DFT results

Al substituting for Ni at the coincidence interface of NiAl(110) with N-terminated wurtzite AlN(000-1), one antisite atom per 0.93 nm², matched at 8:11 surface cells, rotated by 12.4°, AlN strained by 3.7% and -2.7% / r2SCAN (remark: not checked against measurements; an idealized interface, with no sites tried inside the AlN) / minimum segregation energy over all sites, relative to a substitutional site in bulk NiAl (negative if bound) -2.23 eV
Mo occupying a Ni site at the coincidence-site-lattice Σ9 (221)[1-10] symmetric tilt boundary in CsCl-type NiAl, Ni substitutional site, 2.8 Å off the boundary plane, 1 solute/0.74 nm² / r2SCAN (remark: not checked against measurements) / E_seg vs. substitutional solute in bulk NiAl (E_seg < 0: segregation favored) 0.25 eV